When Na3Mn2Ag2O6 (space group P-31m, #162) is calculated with PBE+U, the lattice constant a is 5.612 Å and the lattice constant c is 6.275 Å.
We ran MACE-MPA-0 (machine-learned potential) on TaZr2NbO8 (space group P-4m2) and found that its volume is 11 Å³ per atom.
We ran rev-vdW-DF2 on Hf2SSe2Te (space group P3m1) (on the lattice of Mo2SSe2Te) and found that its density of states within about 0.2 eV of the Fermi level is 0.621 states/eV per atom.
When W6AlSiC4 (space group P-6m2, #187) (with the lattice vectors of Ti6AlSiC4) is calculated with GGA-PBEsol, the density of states within about 0.4 eV of the Fermi level is 0.619 states/eV per atom.
When Li3NbS4 (space group P-43m, #215) is calculated with r²SCAN (remark: without LO-TO splitting), the highest zone-center phonon frequency is 485 cm⁻¹.
When Li3Al2 (space group R-3m) (+3.6% biaxial strain in the (11-20) plane) is calculated with MACE-MPA-0 (machine-learned potential), the volume is 17 Å³ per atom.
We ran TPSS on an isolated sheet of BiInSe3 (+1.5% equibiaxial in-plane strain) (remark: doubtful) and found that its electron affinity is 4.7 eV.
We ran HSE06@PBE on ZrHfO4 (space group P-4m2) (+1% biaxial strain in the (001) plane) and found that its calculated band gap is 6.1 eV.
When WTa2 (space group Fmmm, #69) is calculated with GGA-PBEsol, the density is 17.87 g/cm³, the mean distance to the nearest neighbour is 2.753 Å, the lattice constant a is 3.223 Å, the lattice constant b is 4.614 Å, the lattice constant c is 13.64 Å and the mean distance from the Ta site to its 8 nearest neighbours is 2.809 Å.
When hexagonal-diamond germanium (space group P63/mmc, #194) is calculated with GGA-PBE, the bulk modulus is 48 GPa. When Ge (diamond structure, Fd-3m) is measured, the bulk modulus is 77 GPa (single crystal).
We ran r²SCAN on a sheet of TlBr (+0.8% biaxial strain in its plane) and found that its ionization potential is 5.8 eV.
We ran GFN1-xTB (tight binding) on AlB3N4 (space group R3m) (at 4.5 GPa) (remark: doubtful) and found that its hole mass (harmonic mean over directions) is 2.267 m_e.
We ran LDA on TiMoSe2Te2 (space group P3m1) (remark: doubtful) and found that its density of states within about 0.2 eV of the Fermi level is 0.416 states/eV per atom.
When ilmenite-type MnNiO3 ((0001) in-plane biaxial strain of -0.8%) is calculated with GGA-PBEsol, the lattice constant a is 4.813 Å, the lattice constant c is 13.48 Å, the density is 5.954 g/cm³, the mean distance to the nearest neighbour is 1.874 Å, the shortest distance from Mn to its first shell of neighbours is 1.858 Å and the longest distance from Mn to its first shell of neighbours is 1.941 Å. As measured, unstrained MnNiO3 (ilmenite, R-3) has a = 4.901 Å (298 K).
We ran PET-OMat-S (machine-learned potential) on InAlSe3 (space group P63/mmc, #194) and found that its volume is 25 Å³ per atom.
When WTiNb2O8 (space group Pm, #6) is calculated with WC, the calculated band gap is 0.0 eV.
When ordered W0.5Mo0.5N (space group P63/mmc, #194) ((0001) in-plane biaxial strain of +0.75%) is calculated with PET-OMat-S (machine-learned potential), the lowest optical phonon at the zone centre (negative if imaginary) is 75.25 cm⁻¹.
We ran GGA-PBEsol on PtAg6CuAl8 (space group Pmmm, #47) (remark: doubtful: it includes the strain energy of another functional's geometry) and found that its formation energy is -0.2 eV per atom.
When TaWS2Se2 (space group P-6m2, #187) (uniaxially strained by +1.6% along [11-20], zero transverse strain) is calculated with GGA-PBE, the density of states within about 0.2 eV of the Fermi level is 0.429 states/eV per atom.
We ran GFN1-xTB (tight binding) on hexagonal boron nitride (+1.12% [1-100]/[11-20] shear strain) and found that its lowest optical phonon at the zone centre (negative if imaginary) is 18.40 cm⁻¹.
We ran r²SCAN on AuIn (space group R-3m, #166) and found that its calculated band gap is 0.0 eV. Experiment gives AuIn (phase not stated) a band gap of 0 eV (a metal, no gap).
We ran GGA-PBE on MnFeTe2 (space group P-3m1, #164) (uniaxial [0001] strain of -0.5%) (remark: doubtful) and found that its density of states within about 0.2 eV of the Fermi level is 0.470 states/eV per atom and its spin polarisation near the Fermi level is 39.71 %.
We ran MACE-MPA-0 (machine-learned potential) on Pb2CdSn3Te6 (space group P4/mmm, #123) and found that its formation energy is -0.3 eV per atom.
When TiMo6 (space group Fmmm, #69) ((010) in-plane biaxial strain of -0.8%) is calculated with LDA, the density of states within about 0.2 eV of the Fermi level is 0.701 states/eV per atom.